Computed values

- added La atom in a-Si$_{4}$O$_{5}$N$_{2}$, charge state 0, averaged over the lowest-energy site in each cell: DD-PBE0 on r2SCAN geometries (remark: not checked against measurements; a learned potential made the glass; charge or spin leaves the guest in some cells) solution energy relative to an isolated La atom -5.12 eV
- gaseous ZrEtCl, name: chloro(ethyl)zirconium: binary-encounter-Bethe (BEB) theory on G0W0 levels//ωB97X-D3(BJ) (remark: not checked against measurements; a ground state's spin is unsure) maximum total EI cross section 16.1 Å², peak position of the electron-impact ionization cross section 64 eV
- amorphous In-Ga oxide (In:Ga = 1:5), Ga atom (bonded to 4 O; 3.64 Å from the defect) at an O vacancy holding one H (charge +1; as H on metal; the missing O was bonded to 1 In and 2 Ga; nearest metals Ga at 1.6 Å, Ga at 2.0 Å, In at 2.5 Å, Ga at 3.3 Å and Ga at 3.6 Å): DFT-r2SCAN (remark: such values missed their lab check; a learned potential made the glass; the sign means little, as η is near 1) ⁷¹Ga quadrupolar coupling constant C_Q -11.0 MHz, EFG asymmetry parameter η 0.91
- gaseous SiH2(PH3), name: dihydrido(phosphine)silicon: binary-encounter-Bethe (BEB) theory on G0W0 levels//ωB97X-D3(BJ) (remark: not checked against measurements) electron-impact TICS at 10 eV 0.699 Å², electron-impact TICS at 12 eV 1.54 Å², electron-impact TICS at 15 eV 3.12 Å², electron-impact TICS at 20 eV 5.72 Å², electron-impact TICS at 30 eV 8.77 Å², electron-impact TICS at 50 eV 10.3 Å²
- cubic AlNi [Pm-3m], randomly distributed substitutional Zn on Al sites, Al-site fraction 12%, overall site fraction 6.1/100: DFT-PBEsol d$_{min}$(Zn–Zn) 2.83 Å, minimum Zn–Al nearest-neighbor distance 2.82 Å, minimum Zn–Ni nearest-neighbor distance 2.47 Å, d$_{min}$(Al–Al) 2.84 Å, minimum Al–Ni nearest-neighbor distance 2.44 Å, d$_{min}$(Ni–Ni) 2.79 Å
- ZnO, N-S pair (NO–SO), charge -1, C1 symmetry, local vibrational mode: the highest of 4: RPBE at r2SCAN's lattice (remark: its lab check passed, but had no case like this) mode frequency (harmonic) 664 1/cm
- one Na adatom on freestanding perfect 1H-WSe$_{2}$ monolayer with the in-plane lattice expanded by 6% biaxially: rev-vdW-DF2 on r2SCAN+rVV10 geometries (remark: the same calculation in r2SCAN+rVV10 missed its lab check) adsorption energy at the most stable site, relative to the isolated atom (positive = bound) 1.35 eV, transition-state energy for penetration relative to the free atom 1.76 eV
- thermal ALD of TiSi on Si-terminated TiSi(210) (axes b < c < a) from TiI4, then SiCl4, then H2, doses: 10 Pa for 2 s then 100 Pa for 10 s then 100 Pa for 10 s, with 5 s purges: a mean-field microkinetic model on optB88-vdW//rev-vdW-DF2 (worse than guessing on published processes) (remark: this model missed its lab check; some by-products' volatility is assumed; no growth of TiSi; that may be false, as this functional puts deposition too far uphill) net Si atom uptake per ALD cycle at 400 °C -0.057 atoms/nm², net Ti atom uptake per ALD cycle at 400 °C -0.057 atoms/nm²
- a-InGaZnO$_{4}$, reaction Zn-O + H2 → Zn-H + H-O of one molecule with one Zn-O bond, for cleavage of one typical Zn–O bond of length 2.05 Å, Zn center bound to 5 O, departing O bound to 2 In and 2 Zn, angles at O of 94°, 101° and 118° to the bond: r2SCAN+rVV10 (remark: a learned potential made the glass; other bonds change too; reducing the cations instead may be far more favourable) reaction-energy zero-point correction ΔZPE (free gas and pristine glass as reference) 0.20 eV
- O on C's site with added H near the interface of nitrided SiO2 on the polar faces of 4H-SiC, 3.3 Å into 4H-SiC from interface 1, Si face (0001) of 4H-SiC against nitrided SiO$_{2}$: DFT-HSE06 (remark: one site in one model; shallow levels aren't counted) favoured charge state with the Fermi energy at the 4H-SiC VBM 3 e, equilibrium charge state at E$_{F}$ = E$_{C}$ in 4H-SiC -1 e
- hexagonal NbSi$_{2}$ [P6$_{2}$22], Ge on the Si site (GeSi): DFT-r2SCAN (remark: not checked against measurements) dissolution energy of Ge with elemental bulk Ge and Si as reference states 0.42 eV
- cubic Y$_{2}$O$_{3}$, Sn interstitial defect (Sn$_\text{i}$), in the lowest-energy configuration along its migration path: DFT-r2SCAN (remark: an unsure charge correction; not checked against measurements) relaxation volume ΔV$_{rel}$ of the +4 charge state, Fermi energy at the valence band edge 14.8 Å3, charge-state +4 relaxation volume, Fermi level pinned to the conduction band edge 32.2 Å3
- amorphous In-Zn-O with In:Zn = 1:2, Zn atom (neighbours O at 1.95, 1.96 and 1.98 Å; nearest metal Zn at 2.64 Å; 2.03 Å from the defect) at an O vacancy holding one H (charge 0; as H on metal; the missing O was bonded to 1 In and 3 Zn; nearest metals Zn at 2.0 Å, Zn at 2.3 Å, Zn at 2.3 Å, In at 2.4 Å and Zn at 2.7 Å): HSE06 on r2SCAN geometries (remark: not checked against measurements; a learned potential made the glass; it may ionize in a larger cell; the isotropic part lacks core polarization; this form is never the stable one in HSE06) isotropic HFCC of ⁶⁷Zn 232 MHz, smallest-magnitude ⁶⁷Zn A-tensor principal component 220 MHz, intermediate-magnitude principal value of the ⁶⁷Zn hyperfine tensor 224 MHz, ⁶⁷Zn hyperfine tensor eigenvalue of greatest magnitude 253 MHz
- BP (F-43m) with 6.25% of the B atoms replaced by Sn (2.7×10²¹ cm⁻³), periodic dopants in charge state q = 0, undoped lattice parameters from r2SCAN, w/o SOC: TASK on r2SCAN geometries (remark: not checked against measurements; the Fermi level is uncertain) ε$_{F}$ − ε$_{c}$ 0.522 eV
- H$_{3}$O⁺-assisted hydrolysis of the Zr–N bond of ZrF$_{3}$-NH$_{2}$ (a model cluster for the oxidized zirconium nitride surface) in water, hydrolysis reaction, 3 additional explicit waters, etchant concentration 1 mol/L: PBE0-D3(BJ)/SMD//B3LYP-D4 (remark: this method missed its lab check; the metal has fewer neighbors than in many solids, so may react far more easily than its film; the metal may hold too few waters; ωB97M-V's barriers on metals are below measured ones) Gibbs free energy barrier at 25 °C (largest rise from the reactants or any preceding minimum) 51.7 kJ/mol, log10(k$_{Eyring}$/s⁻¹) per bond at 25 °C with 1 mol/L etchant 3.7
- cassiterite (SnO$_{2}$), N-Ta pair (NO–TaSn), charge 0, Cs symmetry, local vibrational mode: the only one: PBEsol at r2SCAN's lattice (remark: its lab check passed, but had no case like this) mode frequency (harmonic) 883 1/cm